Calculated properties

crystal; symmetry; case; theory; remark; result
gaseous AsH2(OSiMe3); -; name: (trimethylsiloxy)arsine; binary-encounter-Bethe (BEB) theory on Hartree-Fock orbitals with an ωB97M-V threshold; not checked against measurements; "rate coefficient for ionization by electron impact (Maxwell–Boltzmann distribution, k_BT_e = 2 eV) 3.3e-16 m³/s; rate coefficient for ionization by electron impact (Maxwell–Boltzmann distribution, k_BT_e = 3 eV) 2.9e-15 m³/s; rate coefficient for ionization by electron impact (Maxwell–Boltzmann distribution, k_BT_e = 5 eV) 2.1e-14 m³/s; rate coefficient for ionization by electron impact (Maxwell–Boltzmann distribution, k_BT_e = 10 eV) 1.1e-13 m³/s"
the sublimation 1/2 Co2(CO)8(s) → CoC4O4(g); -; molecular crystal, space group P21/m, 4 formula units per primitive cell; PBE0-D4//rev-vdW-DF2; the same calculation in rev-vdW-DF2 missed its lab check on differences between like compounds; "static sublimation energy without vibrational contributions 109.0 kJ mol⁻¹; molar enthalpy of sublimation at T = 298 K 102.0 kJ mol⁻¹"
*SiHN(C(CH3)(NCH3))(CH3) → *Me-amd + *SiH over Ni(111); -; Me-amd: N,N'-dimethylacetamidinate; harmonic transition-state theory on optB88-vdW//rev-vdW-DF2; the same calculation in rev-vdW-DF2 missed its lab check on barriers; "decadic logarithm of the forward rate coefficient in s⁻¹ at 200 °C 11.0; decadic logarithm of the forward rate coefficient in s⁻¹ at 300 °C 11.4; decadic logarithm of the forward rate coefficient in s⁻¹ at 400 °C 11.6; 300 °C reverse rate constant per site at unit coverages, log10(k/s⁻¹) 10.6"
amorphous-phase Cu80Al20; -; liquid-quenched, without atomic vibrations; LDA + Kubo-Greenwood on PBEsol geometries; "the same calculation in r2SCAN missed its lab check on glasses; one sample is partly crystalline; a learned potential made the glass"; ρ0 35.8 μΩ·cm
ZrAl; Cmcm; randomly placed Al vacancies, 6.2 per 100 lattice sites, or 12% of the Al sites; GGA-PBEsol; -; "closest Al···Al contact 2.53 Å; closest Al···Zr contact 2.71 Å; closest Zr···Zr contact 2.89 Å"
the gas-phase dissociative ionization e⁻ + Ru(acac) → Ru + acac⁺ (rearranged) + 2 e⁻; -; acac: acetylacetonato; B2GP-PLYP-D3(BJ)//ωB97X-D3(BJ); "not checked against measurements; a ground state's spin is unsure; an atom's spin-orbit lowering may be too small"; thermochemical threshold at 0 K 11.69 eV
benzotriazole adsorbed on Si(111), with one H on each top Si atom; -; coverage 0.87 × 10¹⁴ cm⁻², molecular state; r²SCAN+rVV10; not checked against measurements; E_ads (negative for stable adsorption) -0.41 eV
3C-SiC; F-43m; interstitial Cl, charge +1; GGA-PBEsol; from a small supercell, whose images affect the defect strongly; "shortest Cl–C interatomic distance 1.67 Å; Cl–C stretching force constant for the nearest C atom 23.5 eV/Å²; shortest Cl–Si interatomic distance 1.95 Å; Cl–Si stretching force constant for the nearest Si atom 23.0 eV/Å²; d(Cl–C) for the 2nd closest C atom 2.21 Å; radial Cl–C force constant kr (2nd closest neighbouring C atom) 6.7 eV/Å²"
hafnium orthosilicate; No. 141; vacancy-hydrogen pair (V_{O}–H_{i}), charge 0, spin 1/2, about Cs symmetry, nucleus: O with 1 Si at 1.62 Å and 2 Hf at 2.10 to 2.24 Å, 4.41 Å from the atom with the most spin, mean of 2 alike; PBEsol on HSE06 geometries; this charge is never the stable one; "a_iso(¹⁷O) -24.0 MHz; anisotropic ¹⁷O hyperfine coupling constant b (A∥ = a + 2b) -2.42 MHz; ¹⁷O nuclear quadrupole coupling e²Qq/h 2.35 MHz; spin density integrated over the atom's Voronoi cell 0.018 electrons"
amorphous SiO2 with 4.1 OH per nm²; -; "reaction O-H* + Mo(cht)(CO)3 → O-Mo(CO)3(cht·H)* (Mo(cht)(CO)3 = tricarbonyl(cycloheptatriene)molybdenum) at a full inhibitor layer of trimethoxy(propyl)silane (bound by Si(nPr)(OMe)3 + H* → SiC5H13O2* + CH4O; 2.8 per nm²), 1.45 nm² cell, gas at 10 Pa"; transition-state theory on r²SCAN+rVV10; "not checked against measurements; from a constrained structure, not a true saddle; one patch of a glass that a learned potential made; the slab has a lower form; with estimated vibrations"; "log10(A / s⁻¹) for the reaction from the adsorbed state at 250 °C 12.6; base-10 logarithm of the unimolecular rate constant from the adsorbed state in s⁻¹ at 250 °C -14.1"
the gas-phase reaction Te(OSiMe3)2 → Te(OSiMe3) + OSiMe3; -; -; PBE0-D3(BJ); not checked against measurements; "bond dissociation energy at 298 K (as an enthalpy) 283.9 kJ mol⁻¹; reaction entropy at 298 K and 1 bar 195 J/(mol K)"
theta-tantalum mononitride; -; carbon interstitial defect, most stable configuration on the diffusion path; r²SCAN; "a rival form or path lies close; not checked against measurements"; relaxation volume 12.7 Å³
gaseous SeBr(NH2); -; name: amidobromoselenium; PBE0-D3(BJ)//ωB97X-D3(BJ); not checked against measurements; "IP_vert 8.82 eV; adiabatic ionisation potential (AIP) 8.51 eV; vertical electron affinity 0.26 eV; adiabatic electron affinity for forming the anion as weakly bound fragments 1.81 eV; anion vertical detachment energy (anion consists of loosely bound fragments) 3.77 eV"
SiO2 layer on Si0.75Ge0.25(001) strained to match silicon in-plane; -; Si dangling bond (backed by two Si and one Ge, a model of the Pb1 centre) near the interface, 1.0 Å into the Si0.75Ge0.25 from interface 1, total charge 0, reaction: Si-H + HF → Si-F + H2; HSE; "one path at one site in one model; the reactants have a lower arrangement; the products have a lower arrangement; not checked against measurements"; reaction energy 0.11 eV
β-silicon nitride; -; antimony on the nitrogen site, charge +2, on the N site with 3 Si at 1.73 Å, atom: Si with 3 N at 1.69 to 1.70 Å and 1 Sb at 2.36 Å, 2.4 Å from the defect; PBEsol ΔSCF on r²SCAN geometries; "such values missed their lab check; the frozen core may make Si's shifts 10 to 20% too large"; Si 2p XPS chemical shift relative to the defect-free host 0.69 eV
O vacancy with added N near the amorphous Al2O3/amorphous InGa3Zn2O8 interface; -; 5.2 angstroms inside the Al2O3 (amorphous) from interface 1; TASK; "one site in one model; shallow levels aren't counted"; "stable charge state at the a-InGa3Zn2O8 VBM 3 e; stable charge state at the CBM of amorphous InGa3Zn2O8 -1 e"